Computed values

We ran PET-OMat-S (machine-learned potential) on tetragonal Mn₃FePt₄ (P4/mmm) (remark: not the ground state) and found that its GH is 74.57 GPa, its E_Hill is 194.4 GPa, its C11 is 271.6 GPa, its C12 is 85.92 GPa, its C13 is 131.9 GPa and its C33 is 241.7 GPa.
We ran PET-MAD-S 1.6 (machine-learned potential) on Sr2Zn3Ga4Sn (P-4m2) and found that its wavenumber of the lowest-lying optical phonon at the Brillouin zone centre (negative if imaginary) is 22.57 cm^-1.
As measured, MgTi2O5 (Cmcm) has a band gap of 3.6 eV (298 K). When karrooite (magnesium dititanate) is calculated with r2SCAN, the calculated band gap is 3.25 eV.
When monoclinic K₃BSb₂ (C2/c) is calculated with PET-MAD-S 1.6 (machine-learned potential), the average volume per atom is 37.2 Å3/atom.
We ran r2SCAN on triclinic C₁₆Co₂F₂₄Se₈ (P-1) (using the C₁₆Co₂F₂₄S₈ cell parameters) and found that its total magnetic moment per atom is 0.04 μ_B/atom.
When TiNb2TaC4 (P2/m) (+1.2% shear strain between [100] and [010]) is calculated with r2SCAN, the N(E) within ~0.2 eV of EF is 0.323 states/eV per atom, the E_strained − E_unstrained is 1.020 meV/atom and the σ_shear is 2.543 GPa.
When tetragonal Ta₈Ru₃Zn (P4/mmm) is calculated with MACE-MPA-0 (machine-learned potential), the wavenumber of the lowest-lying optical phonon at the Brillouin zone centre (negative if imaginary) is 39.11 cm^-1.
When MnCu3Zn4 (P4/mmm) (+1.5% biaxial strain in the (100) plane) is calculated with r2SCAN (remark: doubtful), the average volume per atom is 13.2 Å3/atom.